Calculated properties

Formula  Space group  Theory  Total magnetic moment per atom [μB per atom]
Tl4OCl2  I-42m  r2SCAN+rVV10  0.00
As2S3  C2, No. 5  r2SCAN+D4  0.00
RbZnAlP2  Cccm  r2SCAN  0.00
silver mercury fluoride Ag2HgF4  P4_32_12, No. 96  r2SCAN+rVV10  0.00